Zn2SeTe (P3m1, no. 156), neutral vacant zinc site (site 4 of 8), 48-atom cell, from the pure elements | r2SCAN | E_f 3.47 eV
Fe2Si3 (P-3m1), neutral Si vacancy (6-fold site), 30-atom cell, Si-rich | PET-OMat-S (machine-learned potential) | E_f 2.05 eV
TaCo2Cu (Fm-3m, no. 225), scandium substitutional on tantalum, 1 in 8 | r2SCAN-L (remark: doubtful: the average over energy may be far from the value at the Fermi level itself, and can even change the other way) | D(E) averaged from about 0.4 eV below to about 0.4 eV above EF 0.659 states/eV per atom
Zr6GeBi2 (P-62m, no. 189), (10-10) face, 13.2 Å film | HISS | electron work function 3.77 eV
Sc8P3Te3S (R-3m, no. 166), neutral vacant scandium site (5-fold site), 30-atom cell, from the pure elements | rev-vdW-DF2 (remark: doubtful: it includes the strain energy of another functional's geometry) | E_f 2.23 eV
InGaSe2 (P-1, no. 2) | r2SCAN | bulk modulus K 18 GPa
InSnBr3 (R-3, no. 148), (0001) face, 14.2 Å film | WC (remark: doubtful: it includes the strain energy of another functional's geometry) | E_surf 0.12 J/m2
Ta3TiVC5 (I4mm, no. 107) | PET-OMAD-S (machine-learned potential) | volume per atom 10.4 Å^3/atom
HfTi3O8 (Cm), neutral Ti vacancy (site 2 of 3), 36-atom cell | HSE06 | mean radial displacement of the defect's first coordination shell (positive outward) 0.220 Å | maximum host-atom displacement Δr_max 0.574 Å
CdGeN2 (I-42d, no. 122), (110) face, 3.5 Å film | r2SCAN | E_surf 1.45 J/m2
chalcopyrite CuAlS2, iron substitutional on aluminum, 1 in 8 | r2SCAN | total magnetization of the cell 5.001 μB | maximum local spin moment 3.606 μB
Fe4Pt4Ni5 (P-1), Ga substituting for Ni (next to 4 Fe and 8 Ni), 1 in 10 | vdW-DF2 | D(E) averaged from about 0.4 eV below to about 0.4 eV above EF 1.018 states/eV per atom | degree of spin polarisation around EF -39.42 % | total magnetization of the cell 28.95 μB | maximum local spin moment 2.733 μB